Re on Ti's site in Pb2ZrTiO6 [R3m] (with the pure elements as reservoirs) was studied in r2SCAN with HSE06 band edges (remark: not checked against measurements), where its ΔHf (EF = E_VBM + Eg/2) equals 5.15 eV and its favoured charge state with the Fermi energy at the middle of the band gap equals 2 e.
Within r2SCAN with HSE06 band edges, Re replacing Ga (Re_{Ga}) in cubic Al3GaP4 [P-43m, no. 215] (ordered compound, μi set to the pure elements) (remark: not checked against measurements) is found to have a ΔHf (EF = E_VBM + Eg/2) of 3.09 eV and a favoured charge state with the Fermi energy at the middle of the band gap of 0.00 e.
Au replacing Sb (Au_{Sb}) in monoclinic BiSbTe3 [P2/m, no. 10] (ordered compound, μi set to the pure elements) was studied in r2SCAN+rVV10 with HSE06 band edges (remark: an unsure finite-size correction; not checked against measurements), where its ΔHf (EF = E_VBM + Eg/2) equals 0.48 eV and its favoured charge state with the Fermi energy at the middle of the band gap equals -2 e.
Ag replacing Ge (Ag_{Ge}) in α-quartz GeO2 (chemical potentials referenced to the elemental phases) was studied in r2SCAN with HSE06 band edges (remark: not checked against measurements), where its ΔHf (EF = E_VBM + Eg/2) equals 8.38 eV and its favoured charge state with the Fermi energy at the middle of the band gap equals -1 e.
Zn replacing Cd (Zn_{Cd}) in cubic CdMg3Te4 [P-43m, no. 215] (ordered compound, μi set to the pure elements) was studied in rev-vdW-DF2 with HSE06 band edges (remark: not checked against measurements), where its ΔHf (EF = E_VBM + Eg/2) equals -0.03 eV and its favoured charge state with the Fermi energy at the middle of the band gap equals 0.00 e.
Within r2SCAN with HSE06 band edges, Ta at an interstitial site (Ta_{i}) in cubic AlAs8Ga7 [F-43m, no. 216] (ordered compound, μi set to the pure elements) (remark: a lower state may be missing; not checked against measurements) is found to have a ΔHf (EF = E_VBM + Eg/2) of 3.87 eV and a favoured charge state with the Fermi energy at the middle of the band gap of 2 e.
I replacing P (I_{P}) in cubic Al3InP4 [P-43m, no. 215] (ordered compound, μi set to the pure elements) was studied in HSE06 (remark: not checked against measurements), where its ΔHf (EF = E_VBM + Eg/2) equals 1.87 eV, its favoured charge state with the Fermi energy at the middle of the band gap equals 2 e, its formation energy in the +2 charge state with the Fermi level at the valence band maximum equals -0.53 eV, its formation energy in the +1 charge state with the Fermi level at the valence band maximum equals 1.42 eV and its formation energy in the 0 charge state with the Fermi level at the valence band maximum equals 3.41 eV.
Sr replacing Y (Sr_{Y}) in YAG (Al5O12Y3) [Ia-3d, no. 230] (chemical potentials referenced to the elemental phases) was studied in rev-vdW-DF2 with HSE06 band edges (remark: not checked against measurements), where its ΔHf (EF = E_VBM + Eg/2) equals 2.96 eV and its favoured charge state with the Fermi energy at the middle of the band gap equals -1 e.
Co replacing Mg (Co_{Mg}) in orthorhombic MgO2Zn [Pmc2_1, no. 26] (ordered compound, μi set to the pure elements) was studied in rev-vdW-DF2 with HSE06 band edges (remark: not checked against measurements), where its ΔHf (EF = E_VBM + Eg/2) equals 4.03 eV and its favoured charge state with the Fermi energy at the middle of the band gap equals 1 e.
Cd replacing Zn (Cd_{Zn}) in cubic MgSe8Zn7 [F-43m, no. 216] (at the 4b lattice site of an ordered alloy, with 4 selenium neighbours averaging 2.47 Å from the site, atoms exchanged with the pure elemental phases) was studied in HSE06 (remark: not checked against measurements), where its ΔHf (EF = E_VBM + Eg/2) equals 0.37 eV, its favoured charge state with the Fermi energy at the middle of the band gap equals 0.00 e and its formation energy in the 0 charge state with the Fermi level at the valence band maximum equals 0.37 eV.
Zr replacing Mg (Zr_{Mg}) in tetragonal MgSe2Zn [P-4m2, no. 115] (ordered compound, μi set to the pure elements) was studied in r2SCAN+rVV10 with HSE06 band edges (remark: not checked against measurements), where its ΔHf (EF = E_VBM + Eg/2) equals 0.96 eV and its favoured charge state with the Fermi energy at the middle of the band gap equals 2 e.
Within r2SCAN with HSE06 band edges, Re replacing Ta (Re_{Ta}) in ferroelectric LiO3Ta (growth conditions chosen to minimise the dopant's formation energy, chemical potentials of -0.39 eV (Re) and -5.47 eV (Ta) referenced to the elements) (remark: not checked against measurements) is found to have a ΔHf (EF = E_VBM + Eg/2) of -0.10 eV.
Within r2SCAN with HSE06 band edges, Be replacing Ti (Be_{Ti}) in cubic O3SrTi [Pm-3m, no. 221] (chemical potentials referenced to the elemental phases) (remark: not checked against measurements) is found to have a ΔHf (EF = E_VBM + Eg/2) of 5.71 eV and a favoured charge state with the Fermi energy at the middle of the band gap of -2 e.
Within rev-vdW-DF2 with HSE06 band edges, Ag replacing Al (Ag_{Al}) in monoclinic Al7N8Sc [Cm, no. 8] (ordered alloy, Wyckoff position 2a, coordinated by 4 N at an average distance of 1.91 Å, chemical potentials referenced to the elemental phases) (remark: not checked against measurements) is found to have a ΔHf (EF = E_VBM + Eg/2) of 6.38 eV and a favoured charge state with the Fermi energy at the middle of the band gap of -2 e.
Ba replacing Zn (Ba_{Zn}) in cubic MgSe4Zn3 [P-43m, no. 215] (ordered compound, μi set to the pure elements) was studied in rev-vdW-DF2 with HSE06 band edges (remark: not converged with the cell's size; not checked against measurements), where its ΔHf (EF = E_VBM + Eg/2) equals -0.88 eV and its favoured charge state with the Fermi energy at the middle of the band gap equals 0.00 e.
La on Mo's site in 2H-MoTe2 [P63/mmc] (with the pure elements as reservoirs) was studied in r2SCAN+rVV10 with HSE06 band edges (remark: not checked against measurements), where its ΔHf (EF = E_VBM + Eg/2) equals -0.25 eV and its favoured charge state with the Fermi energy at the middle of the band gap equals -1 e.
Nb on Ti's site in tetragonal BaTiO3 [P4mm] (with the pure elements as reservoirs) was studied in HSE06 (remark: the perfect host is probably unstable at 0 K; a hybrid suits this metal reservoir poorly; not checked against measurements), where its ΔHf (EF = E_VBM + Eg/2) equals -0.15 eV.
Within HSE06, Ce replacing Mo (Ce_{Mo}) in 2H-MoSe2 (chemical potentials referenced to the elemental phases) (remark: a hybrid suits this metal reservoir poorly; not checked against measurements) is found to have a ΔHf (EF = E_VBM + Eg/2) of -0.56 eV, a favoured charge state with the Fermi energy at the middle of the band gap of -2 e, a formation energy in the 0 charge state with the Fermi level at the valence band maximum of -0.01 eV, a formation energy in the -1 charge state with the Fermi level at the valence band maximum of 0.16 eV and a formation energy in the -2 charge state with the Fermi level at the valence band maximum of 0.86 eV.
Within r2SCAN+rVV10 with HSE06 band edges, Ir replacing Al (Ir_{Al}) in cubic Al4AsSb3 [P-43m, no. 215] (ordered compound, μi set to the pure elements) (remark: a lower state may be missing; not checked against measurements) is found to have a ΔHf (EF = E_VBM + Eg/2) of 2.34 eV and a favoured charge state with the Fermi energy at the middle of the band gap of 0.00 e.
Within rev-vdW-DF2 with HSE06 band edges, B replacing Ga (B_{Ga}) in tetragonal AlGaSb2 [P-4m2, no. 115] (ordered compound, μi set to the pure elements) (remark: not checked against measurements) is found to have a ΔHf (EF = E_VBM + Eg/2) of 1.60 eV and a favoured charge state with the Fermi energy at the middle of the band gap of 0.00 e.
Ce on Hf's site in HfSiO4 [I41/amd] (with the pure elements as reservoirs) was studied in rev-vdW-DF2 with HSE06 band edges (remark: not checked against measurements), where its ΔHf (EF = E_VBM + Eg/2) equals 1.33 eV and its favoured charge state with the Fermi energy at the middle of the band gap equals 0.00 e.
Within r2SCAN with HSE06 band edges, Sn replacing In (Sn_{In}) in cubic Al3As4In [P-43m, no. 215] (ordered compound, μi set to the pure elements) (remark: not checked against measurements) is found to have a ΔHf (EF = E_VBM + Eg/2) of 0.77 eV and a favoured charge state with the Fermi energy at the middle of the band gap of 1 e.
Within HSE06, Sc on Al's site in InAl7N8 [Cm] (an ordered alloy, on the 2a site with 4 N neighbours at a mean 1.91 Å, with the pure elements as reservoirs) (remark: a hybrid suits this metal reservoir poorly; not checked against measurements) is found to have a ΔHf (EF = E_VBM + Eg/2) of -0.28 eV, a favoured charge state with the Fermi energy at the middle of the band gap of 0.00 e and a formation energy in the 0 charge state with the Fermi level at the valence band maximum of -0.28 eV.
Within r2SCAN with HSE06 band edges, Bi replacing Si (Bi_{Si}) in tetragonal O4SiZr [I4_1/amd, no. 141] (chemical potentials referenced to the elemental phases) (remark: not converged with the cell's size; not checked against measurements) is found to have a ΔHf (EF = E_VBM + Eg/2) of 9.53 eV and a favoured charge state with the Fermi energy at the middle of the band gap of -1 e.